Simulation summary

According to DFT-LDA, KSbCuO3 in Imm2 (remark: doubtful: it includes the strain energy of another functional's geometry) has a formation enthalpy of -1.20 eV/atom.
According to MACE-MPA-0+D3(BJ) (machine-learned potential), Sr2HfSnO6 in P4/mmm (pressurized to 7.5 GPa) has an average volume per atom of 13.2 Å³ per atom.
According to GGA-PBEsol, TaSiC2 in P63mc has a density of states within about 0.2 eV of the Fermi energy of 0.365 states/eV per atom.
At the AM05 level, Li2Ga5 in P4/mbm shows an average volume per atom of 16.4 Å³ per atom.